Computed values

r2SCAN, from the optical spectrum gives tetragonal Pd₅SnAs [P4/mmm] a plasma energy of the free electrons of 4.51 eV. r2SCAN meta-GGA predicts that monoclinic Sr₃Ir₂O₇ [P2/c] has a depth of absorption at 30.4 nm by TDDFT of 12.9 nm, a depth of absorption at 58.4 nm by TDDFT of 8.6 nm, a reflectance at 30.4 nm by TDDFT of 2.77 % and a reflectance at 58.4 nm by TDDFT of 6.6 %. r2SCAN meta-GGA gives downeyite (SeO₂) an electronic permittivity by r2SCAN of 3.92. r2SCAN meta-GGA predicts that the (100) surface of ScMo2O6 [P42/mnm] has a surface energy of 1.16 J/m2. phonons at Γ and the response to a field (r2SCAN) gives zinc blende AlAs a static permittivity, as AMSET was given it of 10.2 and a polar phonon's effective energy of 49 meV. Meep, on r2SCAN gives K2NiF4-type Sr₂RuO₄ a wire-grid extinction ratio at 248 nm of 9.2 dB and a wire-grid transmittance at 248 nm of 68 %. r2SCAN, from the Fermi surface gives hexagonal InHf₄N₃ [P6₃/mmc] a mean plasma frequency of 2.83 eV. Meep, on r2SCAN predicts that tetragonal ordered ScMg₀.₇₅Zn₀.₂₅ [P4/mmm] has a contrast of the mask's dense lines of 92.2 % and a mask's difference in best focus between two pitches of 15.1 nm. isotropic Eliashberg theory in r2SCAN gives ZrNb3C4 [R-3m] a superconducting temperature by isotropic Eliashberg theory in r2SCAN, with any correction for spin-orbit coupling of 14.0 K. r2SCAN+rVV10 predicts that hexagonal Ra₂Mn₂Bi₂O [P6₃/mmc] has a largest atomic moment of 3.71 μB, a magnetisation of 0.00 T and a lead of parallel spins over the best other order of -78 meV per magnetic atom. r2SCAN+rVV10 with independent particles and HSE06's gap gives tetragonal Al₂GeSe [I-42d] (gap: HSE06, wavelength: 589, thickness: 500) a spread of the onset of absorption between polarisations of 0.04 eV, an absorption coefficient at 589 nm of 0.04 per μm, a limiting solar efficiency of a film 500 nm thick of 10.1 % and an electronic permittivity by independent particles of 8.98. AMSET without the carriers' screening of phonons (r2SCAN's bands fitted to HSE06's, with spin-orbit coupling) gives trigonal CaAg₂Te₂ [P-3m1] a mobility of holes at 600 K by AMSET of 17 cm²/(V s), a peak power factor with holes at 600 K by AMSET of 10.4 μW/(cm K²), a Seebeck coefficient with 10¹⁹ holes per cm³ at 600 K by AMSET of 348 μV/K, a peak figure of merit with holes at 600 K for an assumed lattice of 0.39, a mobility of holes at 600 K by AMSET along the second-best axis of 18 cm²/(V s) and a rate at which polar phonons scatter holes in the pure crystal at 600 K of 176.5 per ps. r2SCAN meta-GGA gives the (121) facet of tetragonal Be₂GeSiAs₄ [I-4] a surface energy of 1.00 J/m2. r2SCANh predicts that Ag2MgGeSe4 [Pc] has a formation energy of -0.59 eV/atom. r2SCAN+rVV10 gives monoclinic RbLa₂Ag₃Te₈ [Cm] a net magnetic moment of 0.00 μB/atom. r2SCAN meta-GGA gives the (10-10) facet of hexagonal CaAl₂O₄ [P6₃22] a surface energy of 0.74 J/m2. r2SCAN+rVV10 predicts that monoclinic Ag₂Ga₂Te₃Se [C2] has a lattice thermal conductivity along a at 300 K by the Boltzmann equation in r2SCAN of 1.03 W/(m K), a lattice thermal conductivity along b at 300 K by the Boltzmann equation in r2SCAN of 1.08 W/(m K), a lattice thermal conductivity along c at 300 K by the Boltzmann equation in r2SCAN of 1.09 W/(m K), a free path beyond which half of the heat is carried at 300 K by the Boltzmann equation in r2SCAN of 21.0 nm, a mean lattice thermal conductivity with one isotope of each element at 300 K by the Boltzmann equation in r2SCAN of 1.05 W/(m K) and a share of the heat-carrying phonons' scattering that is by four-phonon collisions in r2SCAN with dispersion forces at 300 K of 25.6 %. HSE06 hybrid DFT gives monoclinic NdSiSe₃ [P2₁/c] (remark: 4f levels left out) a calculated band gap of 2.73 eV. r2SCAN+rVV10 gives the (100) surface of NdThSb2 [I41/amd] a surface energy of 0.78 J/m2. r2SCAN meta-GGA gives Bi2SiO5 [Cmc21] a volume of 14.0 Å³/atom. r2SCAN meta-GGA gives the (015) facet of orthorhombic Li₂Cd₅O₅ [Amm2] a surface energy of 0.87 J/m2. r2SCAN, from the optical spectrum predicts that rhombohedral Pd₄Zn [R-3m] has a plasma energy of the free electrons of 5.78 eV. r2SCAN meta-GGA gives the (10-17) surface of Y2CTe [R-3m] a work function of 4.18 eV. r2SCAN meta-GGA gives Mg2ZnGa3 [Cmcm] a density of 5.00 g/cm³, an energy above competing phases of 81 meV/atom, a cohesive energy of 2.31 eV/atom and a states at Fermi level of 0.30 per eV per atom. Boltzmann equation in PET-MAD, on a structure that the potential relaxed and DFT didn't gives tetragonal ZnIn₂SnP₄ [I-42m] (temperature: 300) a mean lattice thermal conductivity at 300 K by the Boltzmann equation in a learned potential of 37.52 W/(m K), a lattice thermal conductivity in its best direction at 300 K by the Boltzmann equation in a learned potential of 37.53 W/(m K), a lattice thermal conductivity in its worst direction at 300 K by the Boltzmann equation in a learned potential of 37.49 W/(m K), a ratio of the best direction's lattice thermal conductivity to the worst's at 300 K by the Boltzmann equation in a learned potential of 1.00, a mean lattice thermal conductivity with one isotope of each element at 300 K by the Boltzmann equation in a learned potential of 39.93 W/(m K) and a mean width of the phonons, as a share of their frequency, at 300 K by the Boltzmann equation in a learned potential of 0.36 %. r2SCAN meta-GGA predicts that the (001) facet of tetragonal AgAl₃As₂Te₂ [P-4m2] has a surface energy of 0.35 J/m2. r2SCAN+U predicts that Mg3Ni3MnO8 [R-3m] has a bulk modulus of 167 GPa. r2SCAN meta-GGA gives the (111) surface of YBC [C2/m] a surface energy of 1.38 J/m2. r2SCAN+rVV10 predicts that S [P3221] has a mean energy of the longitudinal polar phonons of 24 meV and a static permittivity behind the polarons of 5.6. r2SCAN meta-GGA predicts that the (110) facet of tetragonal PrRhGe₃ [I4mm] has a surface energy of 1.13 J/m2. HSE06 hybrid DFT predicts that tetragonal NaZn₂InTe₄ [I-42m] has a calculated least direct gap of 1.92 eV. DD-r2SCANH with spin-orbit coupling predicts that rhombohedral BaMg₂Sb₂O₈ [R-3] has an excess of the least direct gap over the band gap by DD-r2SCANH of 0.00 eV.